Simulation summary

TiSi29N40 [Pm], start: r²SCAN / GW (G0W0 from r2SCAN) / calculated band gap E_g: 4.90 eV
LiCs2PSe4 [No. 70] / HSE / calculated band gap E_g: 2.73 eV
iridium boride (IrB2) [No. 59] / GGA-PBEsol / magnetic moment per atom: 0.00 μB per atom
cadmium palladium oxide (Cd6PdO8) [No. 225] / r2SCAN+rVV10 / heat of formation: -1.18 eV atom⁻¹
Co-Al compound Co5Al6 [No. 164], (0001) surface plane / RPBE / DFT (RPBE) adsorption energy for N*: -0.02 eV
titanium vanadium oxide (TiV3O6) [No. 146] / r²SCAN / heat of formation: -2.83 eV atom⁻¹
titanium nitride (Ti3N2) [No. 12] / r²SCAN / B_0: 215 GPa
tantalum germanide (TaGe) [No. 198], Si_i / r²SCAN / Si binding energy (one added atom): -2.48 eV / relaxation volume of one Si interstitial: 13.3 Å^3 / change in total magnetic moment of the cell on adding one Si atom: 0.00 μ_B
Na3Au3Bi2 [R-3m] / r2SCAN+rVV10 / shear modulus μ: 16 GPa / Young's modulus (Y): 42 GPa
La-Pd-Cu compound LaPd6Cu6 [No. 71], (0 3 1) surface plane / r²SCAN / surface energy per unit area: 1.59 J/m2
zirconium iron germanide (ZrFe6Ge6) [No. 191] / r²SCAN / mass density: 7.92 g cm⁻³ / energy above the lowest-energy combination of other phases: -15 meV atom⁻¹ / cohesive energy: 4.59 eV atom⁻¹ / DOS at E_F: 0.19 per eV per atom
Ca27(SO)(O2)26 [I4mm] / r²SCAN / volume: 12.4 Å3/atom
Cd4Te3Se [P-43m] / HSE06 with spin-orbit coupling where it matters, at 300 K / hole density-of-states effective mass (HSE06): 0.86 mₑ
Hg2SeS (1 0 2) [No. 115] / r²SCAN / surface energy per unit area: 0.19 J/m2
Hf2SnN MAX phase [P63/mmc], dilute Nb solute / r²SCAN / dilute heat of solution of Nb: -0.22 eV / solution energy of Nb referenced to its chemical potential at saturation: 0.17 eV / misfit volume of Nb: -0.7 Å^3
L12 Pd3Sc (1 1 0) / r²SCAN / surface energy per unit area: 1.79 J/m2
CaNiAs2 [Cmcm], (001) surface / r²SCAN / r²SCAN adsorption energy of H: 0.046 eV / energy of adsorption of CO (r²SCAN meta-GGA): -1.21 eV / r2SCAN adsorption energy of H relative to that of CO: 1.25 eV
Sc-Ni-Sn compound ScNiSn [No. 190], (10-12) surface plane, no spin / r²SCAN / surface energy per unit area: 1.34 J/m2
Mg3P2 [Ia-3] / r2SCAN+rVV10 / heat of formation: -0.81 eV atom⁻¹; vs lab value: formation enthalpy -466 kJ/mol (cubic)
lithium nitride (LiN3) [No. 12] / r2SCAN+rVV10 / shear modulus μ: 20 GPa / Young's modulus (Y): 52 GPa
platinum silicide (Pt6Si5) [No. 11], (2 1 -3) surface plane / RPBE / work function Φ: 4.90 eV
Ag2Al2Te3S [C2] / HSE06+D3 / magnetic moment per atom: 0.00 μB per atom
ZrTeS [No. 11] / r2SCAN+rVV10 / calculated band gap E_g: 0.00 eV
molybdenum iridium boride (Mo2IrB2) [No. 58] / r²SCAN / heat of formation: -0.43 eV atom⁻¹
Y2Al [Pnma], (101) surface / r²SCAN / E_ad (intact CH4, r2SCAN): -0.26 eV
CaCu3MnRu3O12 [R-3], (10-11) surface / r²SCAN / surface energy per unit area: 1.47 J/m2
Rh3Zn2Sb [P-3m1], (11-20) surface / RPA, on RPBE's structures / RPA adsorption energy of OH: -0.03 eV / adsorption energy ΔE_ads of O at the random-phase approximation (RPA) level: 0.84 eV / RPA adsorption energy of O relative to that of OH: 0.86 eV
Gd-Os compound Gd2Os [No. 62] / r2SCAN+rVV10 (remark: the magnetic order is undecided) / site magnetic moment (max.): 7.13 μ_B / saturation magnetization: 2.37 T / absolute DOS spin polarization at E_F: 32 % / ferromagnetic stabilization energy relative to the lowest competing magnetic order: 4 meV per magnetic atom
GdHg3 [P63/mmc] / r²SCAN / site magnetic moment (max.): 7.20 μ_B / saturation magnetization: 0.00 T / absolute DOS spin polarization at E_F: 0.00 % / ferromagnetic stabilization energy relative to the lowest competing magnetic order: -13 meV per magnetic atom
hafnium titanium silicide (Hf2TiSi2) [No. 127] / r²SCAN / mass density: 8.92 g cm⁻³ / energy above the lowest-energy combination of other phases: 29 meV atom⁻¹ / cohesive energy: 6.19 eV atom⁻¹ / DOS at E_F: 0.37 per eV per atom
CuGe2As3 [Cc], (001) surface / r²SCAN (remark: on the CuGe2 side of (001), next to Ge) / H2O dissociation barrier relative to the adsorbed molecule at the r2SCAN level: 0.79 eV / dissociative adsorption barrier of gas-phase H2O (r2SCAN): 0.47 eV / adsorption energy ΔE_ads of H2O dissociated into neighboring fragments, calculated with r2SCAN: -0.86 eV / r²SCAN transition state energy for dissociative chemisorption of H2O: 0.468 eV
lanthanum zinc oxide (La4Zn2O) [No. 227] / RPBE (remark: +1.02 eV on another face) / DFT (RPBE) adsorption energy for C*: 0.79 eV